{"formula": "LiZn2V3O8", "sg": "C2/c", "xc": "r2SCAN+U shifted to the HSE06 gap", "long-wavelength index of refraction": 2.30, "electronic dielectric constant": 5.27, "n(589 nm)": 2.68, "double refraction at long wavelengths": 0.402, "optical anisotropy Δn (589 nm)": 0.983, "absorption threshold for vertical transitions at α = 1 μm⁻¹ [eV]": 2.23}
{"formula": "Ti2Rh5Al", "sg": "Pbam", "xc": "DFT-r2SCAN", "average interband contribution to Im(ε) in the 800–2500 nm range": 36}